Computed values

At the HSE06 on r2SCAN geometries level, a Ga atom (bonded to 5 O at 1.90 to 2.03 Å) in amorphous Ga₂O₃ (a-Ga₂O₃) (defect-free, melt-quenched sample 6) (remark: such values missed their lab check; a learned potential made the glass) shows a ⁷¹Ga quadrupolar coupling constant C_Q of 15.9 MHz.
According to HSE06 on r2SCAN geometries, a Ga atom (bonded to 4 O at 1.84 to 1.86 Å) in amorphous Ga-Zn oxide (Ga:Zn = 5:1) (defect-free, quenched sample 7) (remark: such values missed their lab check; a learned potential made the glass) has a ⁷¹Ga quadrupolar coupling constant C_Q of -19.3 MHz.
At the r2SCAN meta-GGA level, a Ga atom (bonded to 4 O at 1.80 to 1.85 Å) in a-InGaO (In:Ga = 1:5) (defect-free, melt-quenched sample 8) (remark: such values missed their lab check; a learned potential made the glass) shows a ⁷¹Ga quadrupolar coupling constant C_Q of -10.6 MHz and a η (EFG) of 0.64.
According to r2SCAN meta-GGA, a Ga atom (bonded to 5 O at 1.83 to 1.99 Å) in amorphous In-Ga oxide (In:Ga = 1:2) (defect-free, quenched sample 6) (remark: such values missed their lab check; a learned potential made the glass; the sign means little, as η is near 1) has a ⁷¹Ga quadrupolar coupling constant C_Q of -14.4 MHz and a η (EFG) of 1.
At the r2SCAN meta-GGA level, a Ga atom (with a share of the trapped electrons; neighbours O at 1.91, 1.93 and 1.94 Å; nearest metal Ga at 2.65 Å; 1.49 Å from the defect) at an O vacancy (charge 0; the missing O was bonded to 2 Ga and 1 Zn; nearest metals Ga at 1.4 Å, Ga at 1.5 Å, Zn at 2.1 Å, Zn at 3.1 Å and Ga at 3.1 Å) in a-GaZnO (Ga:Zn = 2:1) (remark: such values missed their lab check; a learned potential made the glass) shows a ⁷¹Ga quadrupolar coupling constant C_Q of 24.5 MHz and a η (EFG) of 0.47.